DFT results

Li2VSe2 in Fmm2
functional: r2SCAN
remark: doubtful: it includes the strain energy of another functional's geometry
energy measured from that of the P-4m2 ordering with an unlike-pair fraction of 67%: 53.41 meV per atom